Computed values

DFT (r2SCAN) predicts that Fe₂Zn (#164) has an energy of formation of 0.08 eV per atom.

DFT (r2SCAN) predicts that CePd₅Al₂ (#139) has an energy of formation of -0.89 eV per atom.